First-principles data

Calculations on Ag2BeSnTe4 (space group I-4) (gap: HSE06, wavelength: 589, thickness: 500) with an independent-particle absorption spectrum with spin-orbit coupling (r²SCAN, with HSE06's shift) yield a calculated SOC-included offset of the absorption edge above E$_g$ of 0.21 eV, a n(589 nm) with SOC of 3.28 and an optical birefringence at λ = 589 nm with spin-orbit interaction of 0.665.

With an independent-particle absorption spectrum with spin-orbit coupling (r²SCAN, with HSE06's shift), we obtain for double perovskite Ba$_2$BiO$_6$Y (space group No. 225) (gap: HSE06, wavelength: 589, thickness: 500) a calculated SOC-included offset of the absorption edge above E$_g$ of 0.49 eV, a n(589 nm) with SOC of 2.05 and an optical birefringence at λ = 589 nm with spin-orbit interaction of 0.000.